First-principles data

Formula; System; Functional; Remark; Result
amorphous indium gallium zinc oxide with an atomic ratio of In:Ga:Zn = 4:2:3; "O atom (bonded to 1 In, 1 Ga and 2 Zn; 2.99 Å from the defect) at an O vacancy (charge +2; the missing O was bonded to 1 In, 1 Ga and 1 Zn; nearest metals Zn at 2.1 Å, Ga at 2.4 Å, In at 2.5 Å, In at 3.0 Å and Zn at 3.0 Å)"; LAK on r2SCAN geometries; "such values missed their lab check; a learned potential made the glass"; quadrupole coupling C_Q of ¹⁷O -2.43 MHz
reaction of adsorbed AlH3Cl with adsorbed Cu to form adsorbed AlH2Cl and adsorbed CuH on the Al-terminated (001) surface of θ-phase CuAl2; -; harmonic transition-state theory on r2SCAN+rVV10//rev-vdW-DF2; "the same calculation in rev-vdW-DF2 missed its lab check on barriers; the surface itself rearranges; the saddle has no imaginary mode on a rigid slab"; "log10 of the forward rate constant in s⁻¹ (200 °C, per site at unit coverages) 8.9; log10 of the forward rate constant in s⁻¹ (300 °C, per site at unit coverages) 9.6; log10 of the forward rate constant in s⁻¹ (400 °C, per site at unit coverages) 10.1"
Mg and Zr co-doped wurtzite AlN (16.7% and 16.7% of cation sites, respectively); (0001) film at -3% biaxial strain, one quasi-random Al32Mg8Zr8N48 cell; HSE06 on r2SCAN+rVV10 geometries; this method missed its lab check; computed band gap (counting any defect levels) 3.17 eV
the gas-phase reaction Bi(OiPr)3 + H2O → Bi(OH)(OiPr)2 + iPrOH; -; ωB97M(2)//PBE0-D3(BJ); not checked against measurements; reaction enthalpy at 298 K 7.4 kJ/mol
vacant O site with H and F introduced, near the interface of amorphous HfO2 on amorphous InGaZn4O7; 0.6 Å into the amorphous InGaZn4O7 from interface 1; HSE06; "one site in one model; one charge is only metastable; the glass itself may hold the carrier; this method missed its lab check"; transition level above valence band of amorphous InGaZn4O7 (+2/0) 3.16 eV
dimerized 2×1 (100) surface of Si0.5Ge0.5 with one hydrogen atom chemisorbed on each dimer atom; band of the bend of GeH bonded to three Si (2 modes per cell), 1.2 nm² cell; PBEsol; "not checked against measurements; one random arrangement of the alloy"; infrared intensity (per cell, field normal to the surface) 0.1 km/mol
fluorinated bixbyite Y2O3(111), with 3.1 F per nm²; reaction Y* + 3 F* + 2 HCl(g) → Y vacancy + YFCl2(g) + 2 HF(g) at a top Y atom (originally bonded to 3 O and 3 F), 1.94 nm² cell; ωB97M-V//r2SCAN+rVV10; r2SCAN+rVV10 missed its lab check on which materials etch; overall reaction energy per atom removed 9.05 eV
Zr silicate Zr-O scission by HF with H3O⁺ (aqueous, cluster model Zr(OH)3-OSi(OH)3); 3 further explicit waters, etchant at 1 mol/L, its parts already together, a path on which the metal first binds the new group; ωB97M-V/SMD//B3LYP-D4; "this method missed its lab check; the metal has fewer neighbors than in many solids, so may react far more easily than its film; the metal may hold too few waters; ωB97M-V's barriers on metals are below measured ones; forms with a further bridge, which can be much lower, were left out"; "gas-phase electronic part of the Gibbs energy barrier at 25 °C 99.8 kJ/mol; continuum solvation part of the Gibbs energy barrier at 25 °C -33.2 kJ/mol; zero-point part of the Gibbs energy barrier at 25 °C -3.2 kJ/mol; thermal enthalpy part of the Gibbs energy barrier at 25 °C -2.5 kJ/mol; entropic (-TΔS) part of the Gibbs energy barrier at 25 °C 5.2 kJ/mol"
β-Si3N4(0001) with 6.0 NH2/nm² and 6.0 NH/nm²; "band of the rock of NH2 bonded to Si (the lower in wavenumber of 2 such; one mode per cell) at the reacting site after the step N-H* + HfCp(NMe2)3 → N-Hf(C5H5)(NMe2)2* + HNMe2, 1.5 nm² cell"; r2SCAN+rVV10; "the product may have lower forms; less sure, as it couples to atoms that were held"; share of the named motion in the band 78 %
the gas-phase ligand exchange Si(CH3)3(N(CH3)2) + AlCl3 → SiCl(CH3)3 + Al(N(CH3)2)Cl2; -; transition-state theory with Eckart tunneling on r2SCAN-D4//ωB97X-D3(BJ); "not checked against measurements; overstated, as the saddle lies below the reactants; the pair may be trapped as a complex"; "log10 of the rate constant in cm³ molecule⁻¹ s⁻¹ (100 °C, high-pressure limit) -15.3; log10 of the rate constant in cm³ molecule⁻¹ s⁻¹ (200 °C, high-pressure limit) -15.5; log10 of the rate constant in cm³ molecule⁻¹ s⁻¹ (300 °C, high-pressure limit) -15.7; log10 of the rate constant in cm³ molecule⁻¹ s⁻¹ (400 °C, high-pressure limit) -15.7"
gaseous NiO2; name: nickel dioxide; ωB97X-D3(BJ); a ground state's spin is unsure; zero-point energy 0.098 eV
bare Rh(111); intact adsorbed MoO2Cl2, coverage 1.01 per nm²; r2SCAN on r2SCAN+rVV10 geometries; at best metastable, as a reacted form is lower; work function with the adsorbate 5.75 eV